First-principles data

SOGGA predicts that TiWSi2O8 [Imm2, orthorhombic] (remark: doubtful: the cell and its end members may not have kept one structure) has an energy relative to the composition-weighted average of WSiO4 and TiSiO4 in their I41md forms of -6.867 meV/atom.